DFT results

Calculations on Rh2Bi5 (space group C2/c, #15) with r²SCAN+rVV10 yield a worst-axis resistivity scaling figure of merit ρ_0 × λ of 28.5 ×10⁻¹⁶ Ω m².